Computed values

| compound | symmetry | functional | result | experiment |
|---|---|---|---|---|
| Au6Si3Y2 | P-62m | r2SCAN | density 11.27 g/cm³; energy above competing phases -5 meV/atom; cohesive energy 4.45 eV/atom; states at Fermi level 0.35 per eV per atom | - |
| LaBeSi | P63/mmc | r2SCAN | density 4.75 g/cm³; energy above competing phases -16 meV/atom; cohesive energy 4.74 eV/atom; states at Fermi level 0.48 per eV per atom | - |
| Sr2PrY2As4Br | R-3m | r²SCAN+rVV10 | density 5.19 g/cm³; energy above competing phases 28 meV/atom | - |
| Ca2MgAl3Si3P | Pm | r2SCAN | density 2.35 g/cm³; energy above competing phases 27 meV/atom; cohesive energy 3.93 eV/atom; states at Fermi level 0.01 per eV per atom | - |
| CdIn5S8 | F-43m | r²SCAN+rVV10 | density 4.79 g/cm³; energy above competing phases 37 meV/atom; cohesive energy 3.55 eV/atom; states at Fermi level 0.21 per eV per atom | - |
| Li63Al8N8 | P3m1 | r2SCAN | density 0.86 g/cm³; energy above competing phases 28 meV/atom; cohesive energy 2.41 eV/atom; states at Fermi level 0.37 per eV per atom | - |
| zeta-O5V2 | - | r²SCAN+rVV10 | density 3.54 g/cm³; energy above competing phases 32 meV/atom; cohesive energy 5.92 eV/atom | O5V2 (Pmmn): cohesive energy 5.6292 eV per atom (0 K); O5V2 (orthorhombic, Pmmn): density 3.35 g/cm³ |
| Ag2AuPSe4 | Pmn2_1 | r2SCAN | density 6.52 g/cm³; energy above competing phases 58 meV/atom; cohesive energy 2.93 eV/atom | - |
| Ag3Br | I4/mmm | rev-vdW-DF2 | density 7.70 g/cm³; energy above competing phases 66 meV/atom; states at Fermi level 0.26 per eV per atom | - |
| AgZn2BO4 | I-42m | r2SCAN | density 6.27 g/cm³; energy above competing phases 45 meV/atom; cohesive energy 4.56 eV/atom | - |
| Li4Mg4Pt3AuIn4 | P-43m | PBEsol | density 8.44 g/cm³; states at Fermi level 0.31 per eV per atom | - |
| Ag2HgSiTe4 | Pmn2_1 | r2SCAN | density 6.28 g/cm³; energy above competing phases -5 meV/atom; cohesive energy 2.64 eV/atom | - |
| Au2O4Zn | I4_1/amd | r2SCAN | density 8.77 g/cm³; energy above competing phases 91 meV/atom; cohesive energy 3.33 eV/atom | - |
| AsSc | P6_3/mmc | HSEsol | density 4.06 g/cm³; energy above competing phases 258 meV/atom | - |
| BaSb2Zn | I4/mmm | r²SCAN+rVV10 | density 6.23 g/cm³; energy above competing phases 7 meV/atom; cohesive energy 3.12 eV/atom; states at Fermi level 0.13 per eV per atom | density 6.12 g/cm³ (SrZnBi2 type, single crystal, X-ray density, X-ray diffraction) |
| CSe2 | I-42d | r²SCAN+rVV10 | density 4.98 g/cm³; energy above competing phases 709 meV/atom; cohesive energy 3.66 eV/atom | - |
| Hg3Th | P6_3/mmc | r2SCAN | density 13.94 g/cm³; energy above competing phases -37 meV/atom; cohesive energy 2.14 eV/atom; states at Fermi level 0.52 per eV per atom | Hg3Th (Ni3Sn type, P63/mmc): density 14.39 g/cm³ (calculated from X-ray lattice parameters) |
| YNi2InO7 | P4122 | r²SCAN+U | density 6.29 g/cm³; energy above competing phases 62 meV/atom | - |
| Cl3GeINa2 | Imm2 | r²SCAN+rVV10 | density 3.08 g/cm³; cohesive energy 3.12 eV/atom | - |
| B3O12PaTa2 | I4_1/amd | r2SCAN | density 7.87 g/cm³; energy above competing phases 71 meV/atom; cohesive energy 7.15 eV/atom | - |
| Al6Ca2Cu3Zn8 | P-1 | r2SCAN | density 5.33 g/cm³; cohesive energy 2.86 eV/atom; states at Fermi level 0.199 per eV per atom | - |
| Ge2SSe | R3m | r²SCAN+rVV10 | density 4.72 g/cm³; energy above competing phases 21 meV/atom; cohesive energy 3.72 eV/atom | - |
| Ce2N2Pb2Se3 | R-3m | r2SCAN | density 7.68 g/cm³; energy above competing phases 42 meV/atom; cohesive energy 4.73 eV/atom | - |
| alpha-NaO2V | - | r2SCAN | density 4.27 g/cm³; energy above competing phases -45 meV/atom | - |